AgCuSiSe₃ [P2₁] by hybrid DFT (HSE06) => calculated E_g 1.7 eV
intermetallic Pd₂CuZn₆ [P6̄2m] by r2SCAN+SOC => formation energy -0.3 eV per atom
intermetallic BaRh₂Cu [R3̄m] by hybrid DFT (HSE06) => atomic volume 23 A^3/atom
intermetallic ScMnFe₄ [F4̄3m] by HSE12s => atomic volume 16 A^3/atom
CuPt2Si [C2/m] by r2SCAN-L => electronic density of states near the Fermi level (within about 0.2 eV) 0.276 states/eV per atom
TaV₂C (tantalum vanadium carbide) [Cmcm] by hybrid DFT (HSE06) => lowest zone-center optical phonon frequency (negative if imaginary) 136.2 cm⁻¹
BaMgO₂ (barium magnesium oxide) [P4/nmm] by rigid-ion Morse (force field) (remark: without LO-TO splitting) => highest optical phonon frequency at Γ 614 cm⁻¹
SnSeTe [P3̄m1], -1.5% biaxial strain in the (0001) plane by hybrid DFT (HSE06) => electronic density of states near the Fermi level (within about 0.2 eV) 0.345 states/eV per atom
Zn₅S₂Te₃ [I4̄m2] by DFT (PBEsol) => hole conductivity effective mass (directional harmonic mean) 0.233 m0, shear modulus (VRH average) 26.82 GPa, VRH-averaged elastic modulus E 69.94 GPa, elastic stiffness constant C11 104.3 GPa, elastic stiffness constant C12 29.32 GPa
Ba₂IrAgN (barium iridium silver nitride) [P4/mmm] by MACE-MPA-0 (machine-learned potential) => atomic volume 27 A^3/atom
BaMgAsBr [P4/nmm] by vdW-DF-cx => electron band mass 0.32 m0
Ga₂BP₃ [P3m1], on the lattice of Ga2BAs3 by HSE03 => calculated minimum direct band gap 1.167 eV
intermetallic LaAu₂Ga₂ [I4/mmm] by DFT-LDA => atomic volume 20 A^3/atom
RbO₂Cl [Cmcm] by DFT (PBEsol) => atomic volume 20 A^3/atom
LaLu₃O₆ (lanthanum lutetium oxide) [R3] by vdW-DF-C09 (remark: doubtful: it includes the strain energy of another functional's geometry) => formation energy -3.8 eV per atom
SrCa5Ga4As8 [C2] by r2SCAN+D3(BJ) => hole conductivity effective mass (directional harmonic mean) 0.247 m0, Ca₃Ga₂As₄–Sr₃Ga₂As₄ mixing energy (C2/c endmembers as reference) 15.30 meV per atom
MgLaAgAu [R3m] by WC => calculated E_g 0.0 eV
intermetallic MgYPd₂ [P4/mmm] by PET-OMat-S (machine-learned potential) => atomic volume 19 A^3/atom
intermetallic NiCu₃Ag₂ [P3̄m1], +2% uniaxial strain along [0001] by PET-OMAD-S (machine-learned potential) => strain-induced change in total energy 2.824 meV per atom, uniaxial tensile stress (negative in compression) 3.472 GPa
Li₂ZrI₆ (lithium zirconium iodide) [R3̄] by rVV10 => lowest zone-center optical phonon frequency (negative if imaginary) 49.89 cm⁻¹
Ba₄Sb₂O [I4mm] by hybrid DFT (HSE06) => calculated minimum direct band gap 1.194 eV
Li2Be2PSb [P4mm], on the lattice of Li2Be2PAs by hybrid DFT (HSE06) => calculated E_g 1.0 eV
ScNaTe₂ (scandium sodium telluride) [P3̄m1] by DFT (r2SCAN) => calculated minimum direct band gap 1.555 eV
PbSnMg₆NF [F4̄3m] by revTPSS => atomic volume 18 A^3/atom